At the GGA-PBEsol level, ordered Tc₃Ge₀.₅Si₀.₅ in P4/mmm shows a B0 of 291 GPa. At the r2SCAN meta-GGA level, the (20-21) surface of Sc3As2Te in P63/mmc shows a surface energy of 0.98 J/m2. According to r2SCAN meta-GGA, Ca₄Ti₂Ta₃N₉ in P2/m has a ΔHf of -1.53 eV per atom. At the HSE06 hybrid DFT level, CuAu-type In₀.₅Ga₀.₅As shows a Nv*K* for holes (HSE06) of 0.8, a smallest eigenvalue of the HSE06 hole effective mass tensor of 0.27 m₀, a HSE06-calculated hole mass mh along the highest-mass direction of 0.50 m₀, a smallest HSE06 direct gap between the top two valence bands near the band edge of 0.10 eV, an assured hole complexity factor calculated with the HSE06 hybrid functional of 0.8 and an assured DOS mass md* for holes from HSE06 of 0.27 m₀. At the HSE06 hybrid DFT level, BaLaMgTaO₆ in P2₁ shows a calculated smallest valence-to-conduction band separation at the same k-point of 5.73 eV. According to r2SCAN meta-GGA, the Y₄Tc₆RuRh (101̄2) surface in P3̄m1 has a work function of 3.35 eV. At the a learned potential, harmonic, on a structure that the potential relaxed and DFT didn't level, TiNb₂Te₆ in P3̄1m shows a wavenumber of the lowest-lying q = 0 optical phonon computed with an ML potential (negative for an unstable mode) of 74 cm⁻¹, a ML-potential frequency of the top Gamma-point phonon excluding the LO shift of 275 cm⁻¹, a lowest phonon frequency at cell-doubling wavevectors from a machine-learning potential (negative if imaginary) of 31 cm⁻¹, a largest imaginary phonon frequency from a machine-learning potential (given as negative, 0 if none) of 0 cm⁻¹, a MLIP maximum phonon frequency of 280 cm⁻¹ and an average vibrational frequency calculated with a machine-learned force field of 131 cm⁻¹. At the SCAN level, Sr₂Hg₃CdO₆ in C2/m shows a volume per atom of 18.6 Å3/atom. At the phonons alone in PBEsol, at 300 K level, Ca2Mg2Cu6Zn9 in R-3m shows an electron mean free path at room temperature of 11.3 nm. According to r2SCAN meta-GGA, NaCoGe₂O₆ in Cm has a magnetic moment per atom of 0.00 μ_B/atom. According to time-dependent LDA, 3C-carborundum has a main peak position of the TDDFT energy-loss function of 22.4 eV. At the r2SCAN meta-GGA level, BaNb2O6 in R3m shows a modulus of rigidity (G) of 36 GPa and a tensile modulus of 99 GPa. According to r2SCAN meta-GGA, the monoclinic ruthenium tetraphosphide (101̄) surface (remark: may be polar) has a surface energy of 1.45 J/m2. At the r2SCAN+U level, Rh₁₁VO₁₈ in Pc shows a B0 of 259 GPa. At the r2SCAN+rVV10 level, the (100) surface of CsRbMgCd2Te4 in Ima2 shows an ionization potential (IP) of 3.21 eV. According to r2SCAN meta-GGA, AgIr₃O₈ in C2/m has a ΔHf of -0.73 eV per atom. At the r2SCAN meta-GGA level, the RbHg₂AlTe₄ (011̄3) surface in P3₁21 shows a surface energy of 0.22 J/m2. According to r2SCAN meta-GGA, Nd₂InN₃ in Pnma has a B0 of 139 GPa. At the r2SCAN, of the electrons alone, at long wavelengths level, LiGaTi₂O₆ in C2/m shows a birefringence magnitude of 0.636 and a real part of the refractive index of 2.105. At the r2SCAN+U level, HoNbO3 in P21 shows a volume per atom of 12.5 Å3/atom. At the r2SCAN meta-GGA level, CuW2O6 in R32 shows a D_calc of 8.43 g cm⁻³, a signed distance to the hull of all other phases (positive above) of 119 meV/atom, a cohesive energy Ec of 6.03 eV per atom and a density of states at the Fermi energy of 0.20 per eV per atom. According to DFT-LDA, the ordered Ba₀.₅Ca₀.₅N₂ (111) surface in C2/m has a surface energy of 0.47 J/m2. At the TASK level, HgZnGeS₄ in I4̄ shows a calculated Eg,dir^TASK − Eg,fund^TASK of 0.03 eV. At the strained cells' stresses (r2SCAN+rVV10) level, Na₂AgSb in Cmcm (temperature: 600, bands: hse06, carriers: electrons, doping: 19) shows a longitudinal modulus used as AMSET input of 51 GPa.